Compound, Space group, Method, Interband ε2 (0.5 eV), Interband ε2 (0.75 eV), Interband ε2 (1 eV), Interband ε2 (1.25 eV), Interband ε2 (1.5 eV), Interband ε2 (2 eV)
hexagonal Cu2RhMg3Y3, "P-62m, No. 189", r2SCAN, 93, 61, 37, 17, 16, 13
rhombohedral RhCaSrSi, "R3m, No. 160", r²SCAN+rVV10, 55, 17, 8.3, 12, 10, 6.0